Calculated properties

α-Ti, substitutional cobalt atom (CoTi), substitution level 1/36 by PET-OMat-S (machine-learned potential) => ΔE_sub 0.36 eV
Hf5Ge3 (P63/mcm), silver-for-hafnium substitution (AgHf) (8-fold site), substitution level 1/20 by PET-OMat-S (machine-learned potential) => ΔE_sub 1.72 eV